[r²SCAN] monoclinic HfO2 (space group P21/c), sodium substitutional on hafnium: number of unpaired electrons (q = -1) = 0.0, number of unpaired electrons (q = -2) = 1, number of unpaired electrons (q = -3) = 0.0
[optB88-vdW//r2SCAN+rVV10] pristine W(110), reaction [C7H5O]* + Hf(NMe2)4 → NMe2* + [C7H5O]Hf(NMe2)3* (Hf(NMe2)4 = tetrakis(dimethylamido)hafnium) at a full inhibitor layer of benzaldehyde (bound by benzaldehyde → C7H5O* + ½ H2; 2.0 per nm²), 1.48 nm² supercell (remark: not checked against measurements; an unconfirmed saddle): transition-state energy relative to the separated reactants = -0.04 eV, barrier height measured from the adsorbed state = 0.91 eV
[RPBE] Cl at the coincidence interface of Cu(111) with Ru(0001), one solute atom per 0.72 nm², matched at 13:12 surface cells, rotated by 16.1°, Ru strained by -2.7% and -2.7% (remark: the same calculation in r2SCAN missed its lab check; an idealized interface, with no sites tried inside the Ru; the conductor would break within itself first): Rice-Wang change in cleavage work per impurity atom (negative when embrittling), impurity left on the Ru side of the cleaved interface = -3.36 eV
[optB88-vdW//rev-vdW-DF2] SiH2Cl* dissociation to SiHCl* + H* over the hexagonal MoSi2(10-11) surface with Si termination (remark: the same calculation in rev-vdW-DF2 missed its lab check; a pose with a barely broken bond is lower; no saddle, as the path falls straight to the products; the top lies below the separated reactants or products): top of the proposed energy profile, referenced to the adsorbed reactant = -0.08 eV
[LAK on r2SCAN geometries] InGaZnO4 in a low-density amorphous state at 5.24 g/cm³, O atom (bonded to 2 In, 1 Ga and 1 Zn; 3.86 Å from the defect) at interstitial H (charge -1; as a hydroxyl; nearest metals Zn at 2.5 Å, Ga at 2.7 Å, In at 2.9 Å, Ga at 3.3 Å and Ga at 3.6 Å) (remark: such values missed their lab check; a learned potential made the glass; metals trap two of the electrons, and in HSE06 such forms are almost never as stable as charge +1; includes a lasting rearrangement of the glass): ¹⁷O quadrupolar coupling constant C_Q = -2.87 MHz
[r2SCAN-D4//PBE0-D3(BJ)] gas-phase reaction GeCl3(NiPr2) → GeHCl3 + iPrN=CMe2 (remark: not checked against measurements): ΔH‡ (298 K), one step = 237.5 kJ mol⁻¹
[ωB97M-V/SMD//B3LYP-D4] NH4⁺-assisted Ge–Si cleavage by aqueous HF2⁻ in the Ge(SiH3)(OH)2-SiH3 model of SiGe, reactants plus 3 explicit H2O, preformed etchant complex conc. 1 M, associative mechanism (remark: this method missed its lab check; ωB97M-V's barriers for Ge and SiGe are far above those from measured etch rates): electronic part (gas phase) of the Gibbs activation barrier at 25 °C = 78.3 kJ mol⁻¹, continuum solvation contribution to the Gibbs energy of activation at 25 °C = 1.3 kJ mol⁻¹, zero-point energy contribution to the Gibbs free energy of activation at 25 °C = 2.2 kJ mol⁻¹, thermal enthalpy contribution to ΔG‡ at 25 °C = -1.9 kJ mol⁻¹, entropy correction (-TΔS) to the Gibbs activation energy at 25 °C = 55.2 kJ mol⁻¹
[HSE06 ΔSCF on r2SCAN+rVV10 geometries] amorphous SiO2 bearing 4.1 silicon-bound CH3 groups per square nanometer, C atom (in a molecule with no bond to the surface; bonded to 4 C) of intact adsorbed dicobalt hexacarbonyl tert-butylacetylene, adsorbed at a surface density of 0.69 × 10¹⁴ per cm² (remark: not checked against measurements; one small patch, and a learned potential made the glass): core-level C 1s binding-energy shift (relative to C bonded to 4 C in gaseous CCTBA) = -0.95 eV
[GGA-PBEsol] polar orthorhombic (Pca21) ZrO2 with Ti on 6.25% of the cation sites, (001) film at -2% biaxial strain, one quasi-random Zr30Ti2O64 cell, uniform polarization reversal with oxygen crossing the cation planes, through Pbcm (remark: not checked against measurements): ferroelectric switching barrier = 103.8 meV per formula unit, E_reversed − E_initial (dopants fixed in place) = 0.2 meV per formula unit, spontaneous polarisation along c, taken as half the switched charge = 64.5 μC cm⁻²
[HSE] Mg substituting for Hf in a stack of monoclinic HfO2(010) sandwiched between Mo(110) electrodes with 5.6 extra O atoms/nm², in m-HfO2, 3.2 Å from the outermost atomic plane of the electrode at interface 1, coordinated by 7 O, 9.4×10¹³ cm⁻² (remark: one site in one model; a hybrid's energy for a metal is a doubtful reference; not checked against measurements): formation energy at the electrode's Fermi level (against hcp Mg and hcp Hf) = 2.35 eV
[rev-vdW-DF2] surface reaction cyclo[C(CH3)CH2CH2CH2CH2CH](ads) → cyclo[C(CH3)CH2CH2CH2CHCH](ads) + H(ads) on Mo(110) (remark: not checked against measurements): Δ_rE for separately adsorbed species = -0.56 eV
[r2SCAN with HSE06 band edges] zinc-blende Ge0.5Si0.5, iridium substitutional on silicon (remark: spin-orbit coupling matters here, and is left out; less sure for a partly filled d or f shell): ε(+1/0) − E_v = 0.46 eV, E_c − ε(+1/0) = 0.63 eV, ε(0/-1) − E_v = 0.91 eV, E_c − ε(0/-1) = 0.19 eV
[r2SCAN molecular dynamics] Ge(100)-(2×1), with one SH and one H on each dimer, and every SH on the same side of the row, recoil ejection of Ge(SH) from the surface, one run with Ge(SH) recoiling as a unit at an initial 6.926 eV along the outward normal, bound to the surface by 3 Ge–Ge bonds, its Ge starting 2.38 Å below the uppermost atom, 1.28 nm² supercell at 0 K: net rise of the Ge(SH) over the first 16.19 fs = 0.560 Å, net rise of the Ge(SH) over the first 31.59 fs = 1.04 Å, net rise of the Ge(SH) over the first 51.39 fs = 1.54 Å, net rise of the Ge(SH) over the first 73.39 fs = 2.01 Å, net rise of the Ge(SH) over the first 101.99 fs = 2.52 Å, net rise of the Ge(SH) over the first 134.12 fs = 3.02 Å
[r2SCAN ΔSCF] a-HfO2 between ruthenium (0001) contacts, Hf atom (bonded to 5 O at 2.09 to 2.21 Å and 1 Ru at 2.69 Å; 2.5 Å into the amorphous HfO2 from the electrode's outer plane) in a stack (remark: atoms' shifts narrowly missed their lab check; one small model of the interface; the stack has a lower, rebuilt form; the oxide's binding energies are probably too high): Fermi-referenced Hf 4f binding energy of the solid minus the vacuum-referenced value for HfF4 gas = -9.21 eV
[r2SCAN+SOC + Boltzmann transport with a constant mean free path] L12 TiIr3 (space group Pm-3m), structure optimized with r2SCAN (remark: the same calculation in r2SCAN missed its lab check): ordinary R_H at 295 K (low-field limit, negative if electron-like) = 1.48 ×10⁻¹⁰ m³/C
[LC-ωPBE] SiO2 on (001) silicon (model 2), Si dangling bond (backed by three Si, a centre of the Pb family) near the interface, 1.1 Å into the Si from interface 1, total charge 0, reaction: Si• + H2 → Si-H + H (remark: one path at one site in one model; the released atom ends up bonded, not free; the same calculation in HSE06 missed its lab check): relative energy of the initial state (zero: separated neutral dangling bond and H2 gas molecule) = 0.19 eV, apparent reaction barrier measured from the isolated neutral dangling bond and gaseous H2 = 1.39 eV, energy of the separated products relative to the separated reactants = 1.04 eV